Computed values

Crystal & Symmetry & Functional & Formation energy [eV per atom] \\
\hline
TmRu3Si2 & P6/mmm & r2SCAN meta-GGA & -0.68 \\
K$_4$ScCr$_2$F$_{12}$ & Cm & r2SCAN+U & -3.29 \\
Ta2GaC MAX phase & P63/mmc & DFT (PBE) & -0.52 \\
RbKAuAs & Pbcm & r2SCAN+rVV10 & -0.59 \\
NbPtIn & P-62m & r2SCAN meta-GGA & -0.37 \\
HfTaO$_3$(BO$_3$) & P2$_1$ & DFT (PBE) & -2.85 \\
CuInI2 & I4/mcm & HSE06 hybrid DFT & -0.41 \\
VBrCl$_2$ & C2/m & r2SCAN meta-GGA & -1.48 \\